MoO32Sn2TaZr12 in Fmm2 was studied in HSE06, where its calculated Eg equals 2.36 eV.
Within r2SCAN, Li2La8Si6O24(O2) in P-6 is found to have a formation enthalpy of -3.31 eV atom⁻¹.
Within r2SCAN, the HfReSi(20-21) surface in P-62m is found to have a surface energy of 2.88 J m⁻².
Within r2SCAN, Ca6HgSn2Te9 in P-31m is found to have a bulk modulus B0 of 41 GPa.
Within r2SCAN, Ca6Pd2Ru in P-62m is found to have a G-modulus of 19 GPa and a modulus of elasticity of 49 GPa.
Within r2SCAN, CuLi7O16Si4Sr4 in P-4 is found to have a magnetic moment per atom of 0.00 Bohr magnetons per atom.
the HfSi6Ti2(023) surface in Cmcm was studied in r2SCAN, where its work function Φ equals 4.85 eV.
Within LDA, As4KRh6 in P-6m2 is found to have a D_calc of 9.57 g/cm3 and a total DOS at the Fermi energy of 0.44 per eV per atom.
Ti on the Al site (Ti(Al)) in AlCa3P3 in P6_3/m was studied in the study of a defect (r²SCAN, against HSE06's band edges), where its defect formation energy E_f (EF at midgap, most favorable chemical potentials) equals 1.73 eV.
Zn2SnSiN4 in Pmn21 was studied in r2SCAN, where its cell volume per atom equals 11.7 Å^3/atom.
CdS3Sc2Se in R-3m was studied in r²SCAN+rVV10, where its D_calc equals 3.92 g/cm3, its decomposition energy (negative if stable) equals 18 meV/atom and its atomisation energy per atom equals 4.87 eV atom⁻¹.
BN2Pu in R-3c was studied in r2SCAN, where its maximum local magnetic moment equals 4.47 Bohr magnetons and its μ_0M_s equals 1.22 T.
Within r²SCAN+rVV10, a neutral O vacancy (V(O)) in O8PtSn3 in Pmn2_1 is found to have a total magnetic moment change ΔM upon vacancy formation of 0.00 Bohr magnetons.
Cu2SiO3 in Immm was studied in r2SCAN, where its D_calc equals 3.35 g/cm3, its decomposition energy (negative if stable) equals 135 meV/atom and its atomisation energy per atom equals 5.13 eV atom⁻¹.
The (011) surface of V8O15 in P-1 was studied in r2SCAN, where its surface energy equals 1.08 J m⁻².
MgO6SiTe in P312 was studied in HSE06, where its calculated Eg equals 5.17 eV.
K2MgS2 in Ibam was studied in HSE06, where its cell volume per atom equals 27.8 Å^3/atom.
Within r2SCAN, Au2Cd4Hg2Pt3 in Cmmm is found to have a D_calc of 15.00 g/cm3, a decomposition energy (negative if stable) of 75 meV/atom, an atomisation energy per atom of 2.85 eV atom⁻¹ and a total DOS at the Fermi energy of 0.31 per eV per atom.
Within r2SCAN, H2MgO4Sn in P4_2/m is found to have a magnetic moment per atom of 0.00 Bohr magnetons per atom.
Al2C3Sc2 in R-3m was studied in HSE06, where its cell volume per atom equals 12.0 Å^3/atom.
Within r²SCAN+rVV10, GdFeSc30Te16Se32 in Pmm2 (remark: the magnetic order is undecided) is found to have a magnetic moment per atom of 0.15 Bohr magnetons per atom.
Within HSE06, K24Mo11O45 in Pm is found to have a calculated Eg of 2.21 eV.
Within r2SCAN, GdIn31O48 in P2 is found to have a G-modulus of 63 GPa and a modulus of elasticity of 169 GPa.
Within r2SCAN, CuPd2Ta in I4/mmm is found to have a D_calc of 13.08 g/cm3, an atomisation energy per atom of 5.33 eV atom⁻¹ and a total DOS at the Fermi energy of 0.445 per eV per atom.